First-principles data

compound	space group	theory	remark	net magnetization [Bohr magnetons per atom]
Cu5O4F	Cmmm	r2SCAN	the magnetic order is undecided	0.19
Cd2BeO3	Pmc21	r2SCAN	-	0.00
Mg3Ga2O4	C2/m	r2SCAN	-	0.00
Mn2FeCo	P4/nmm	r2SCAN	-	0.00
LiMn<sub>2</sub>FeO<sub>4</sub>	Ama2	r²SCAN+U	-	0.00
MnIrPt	P4mm	r2SCAN	-	0.00
AuAl	P2<sub>1</sub>/m	PBEsol	-	0.00
Sr<sub>3</sub>AlWN<sub>5</sub>	C2/c	r2SCAN	-	0.00